crystal & symmetry & system & method & remark & result \\
\hline
C3Hf6N5Zr2 & Cm, no. 8 & neutral carbon vacancy (site 3 of 3), supercell of 48 atoms & r2SCAN meta-GGA & - & mean outward relaxation of the nearest neighbours around the defect 0.097 Å; largest host-atom relaxation distance 0.113 Å \\
Sn3SiGe4 & Cm & neutral Sn vacancy (site 1 of 6), 48-atom cell & r2SCAN meta-GGA & doubtful: a label or description may not fit the structure that was computed & mean outward relaxation of the nearest neighbours around the defect -0.742 Å \\
ordered PdTe1.25S0.75 & P3m1, no. 156 & neutral palladium vacancy (site 4 of 4), supercell of 36 atoms & r2SCAN+rVV10 & - & mean outward relaxation of the nearest neighbours around the defect 0.272 Å; largest host-atom relaxation distance 0.608 Å \\
W8Mo & I4/mmm & neutral Mo-on-W antisite (next to 2 Mo and 6 W), 27-atom cell & r2SCAN meta-GGA & - & mean outward relaxation of the nearest neighbours around the defect -0.001 Å; largest host-atom relaxation distance 0.001 Å \\
ScSb3Se6 & P1 & neutral Se-on-Sb antisite (site 2 of 3), 30-atom cell & rVV10 & - & mean outward relaxation of the nearest neighbours around the defect -0.015 Å; largest host-atom relaxation distance 0.257 Å \\
PbS4Sn2Zn & Cm, no. 8 & neutral tin vacancy (3-fold site), supercell of 32 atoms & HSE06 hybrid DFT & - & mean outward relaxation of the nearest neighbours around the defect 0.320 Å; largest host-atom relaxation distance 0.574 Å \\
Al3MoN6W2 & P3m1, no. 156 & neutral tungsten antisite on the molybdenum site, supercell of 48 atoms & r2SCAN meta-GGA & - & mean outward relaxation of the nearest neighbours around the defect -0.020 Å \\
N5TaW4 & P-6m2, no. 187 & neutral tantalum vacancy, supercell of 40 atoms & r2SCAN meta-GGA & - & mean outward relaxation of the nearest neighbours around the defect 0.060 Å; largest host-atom relaxation distance 0.103 Å \\
ordered Mg0.375Cd0.375Zn0.25O & C2/m, no. 12 & neutral cadmium antisite on the zinc site, supercell of 32 atoms & HSE06 hybrid DFT & - & mean outward relaxation of the nearest neighbours around the defect 0.088 Å; largest host-atom relaxation distance 0.111 Å \\
ordered Ga0.5Al1.5NAs & Pm, no. 6 & neutral gallium vacancy, supercell of 32 atoms & r2SCAN meta-GGA & doubtful: the result may have an error that comes from the set-up or the analysis & mean outward relaxation of the nearest neighbours around the defect 0.458 Å \\
Ga2LaPdRh & P4/nmm, no. 129 & neutral palladium antisite on the rhodium site, supercell of 30 atoms & r2SCAN meta-GGA & - & mean outward relaxation of the nearest neighbours around the defect 0.031 Å; largest host-atom relaxation distance 0.043 Å \\
ordered TiPtS1.5Se2.5 & Pm, no. 6 & neutral sulfur vacancy (site 1 of 3), supercell of 24 atoms & r2SCAN+D3(BJ) & doubtful: the cell, or its vacuum, may be too small for this result & mean outward relaxation of the nearest neighbours around the defect 0.335 Å; largest host-atom relaxation distance 0.354 Å \\
AsBiSr & Cmcm, no. 63 & neutral strontium vacancy, supercell of 30 atoms & r2SCAN meta-GGA & - & mean outward relaxation of the nearest neighbours around the defect -0.030 Å; largest host-atom relaxation distance 0.320 Å \\
Ti5Al2CN2 & R-3m & neutral Ti vacancy (next to 3 C), 40-atom cell & r2SCAN meta-GGA & - & mean outward relaxation of the nearest neighbours around the defect 0.078 Å; largest host-atom relaxation distance 0.079 Å \\
C5Ta3Zr2 & I4/mmm, no. 139 & neutral tantalum vacancy (site 2 of 2), supercell of 50 atoms & r2SCAN meta-GGA & - & mean outward relaxation of the nearest neighbours around the defect 0.063 Å; largest host-atom relaxation distance 0.167 Å \\
ordered In0.5Ga0.5P0.5Sb0.5 & I2_12_12_1, no. 24 & neutral phosphorus antisite on the gallium site, supercell of 32 atoms & r2SCAN meta-GGA & - & mean outward relaxation of the nearest neighbours around the defect 0.000 Å; largest host-atom relaxation distance 0.073 Å \\
S4Se2Sn2Ta & P1, no. 1 & neutral selenium vacancy (next to 1 Sn and 2 Ta), supercell of 36 atoms & r2SCAN+D3(BJ) & - & mean outward relaxation of the nearest neighbours around the defect 0.405 Å; largest host-atom relaxation distance 0.540 Å \\
MgCd3Zn2O6 & Cm & neutral Cd-on-Zn antisite (site 1 of 2), 24-atom cell & r2SCAN meta-GGA & - & mean outward relaxation of the nearest neighbours around the defect 0.168 Å; largest host-atom relaxation distance 0.214 Å \\
Pd4Sb4Sr3 & Immm, no. 71 & neutral antimony vacancy (5-fold site), supercell of 33 atoms & r2SCAN meta-GGA & - & mean outward relaxation of the nearest neighbours around the defect -0.596 Å; largest host-atom relaxation distance 1.983 Å \\
F6Li2MgMn & R3, no. 146 & neutral magnesium vacancy, supercell of 40 atoms & r2SCAN meta-GGA & - & mean outward relaxation of the nearest neighbours around the defect 0.181 Å; largest host-atom relaxation distance 0.380 Å \\
CdS & P6_3mc, no. 186 & neutral cadmium vacancy (site 1 of 2), supercell of 32 atoms & r2SCAN meta-GGA & - & mean outward relaxation of the nearest neighbours around the defect -0.002 Å; largest host-atom relaxation distance 0.145 Å \\
CuHf3Zn8 & Cm, no. 8 & neutral zinc vacancy (site 2 of 4), supercell of 36 atoms & r2SCAN meta-GGA & - & mean outward relaxation of the nearest neighbours around the defect -0.118 Å; largest host-atom relaxation distance 0.147 Å \\
ScIrNiIn & F-43m & neutral Sc-on-Ir antisite, 32-atom cell & r2SCAN meta-GGA & - & mean outward relaxation of the nearest neighbours around the defect 0.112 Å; largest host-atom relaxation distance 0.142 Å \\
ordered PbS0.4Se0.2Te0.4 & C2/m, no. 12 & neutral selenium antisite on the lead site (next to 2 S, 1 Se and 3 Te), supercell of 30 atoms & HSE06 hybrid DFT & - & mean outward relaxation of the nearest neighbours around the defect 0.013 Å; largest host-atom relaxation distance 0.398 Å \\